TaMn<sub>4</sub>Al<sub>8</sub> in I4/mmm; DFT-PBE; density: 5.659 g/cc; mean nearest-neighbour distance: 2.536 angstrom; lattice parameter a: 8.616 angstrom; length of lattice vector c: 4.875 angstrom; average distance from the Ta site to its 20 nearest neighbors: 3.110 angstrom